Simulation summary

Calculations on the reaction O-AlEt2* + H2O → O-AlEt(OH)* + C2H6 (co-reactant's ligand exchange; following O-H* + AlEt3 → O-AlEt2* + C2H6; the grafted Al is bonded to one O and one OH of the surface) on hydroxylated α-cristobalite SiO2(101) with 4.9 single silanols per nm² (surface cell area 1.63 nm²) with r2SCAN+rVV10 yield a bond distance of the new Al-O bond in the product state of 1.70 angstrom and a bond distance of the new H-O bond in the product state of 0.99 angstrom.